Computed values

formula & space group & theory & r2SCAN full-QHA average linear CTE at room temperature [10⁻⁶/K] & percentage of the positive CTE contribution offset by negative-Grüneisen modes at room temperature (r2SCAN) [%] \\
\hline
ordered TiGe0.5Si1.5 & Pmma & r²SCAN & 10.4 & 0.00 \\
Hf8In4N5 & R-3m & r²SCAN & 8.6 & 0.00 \\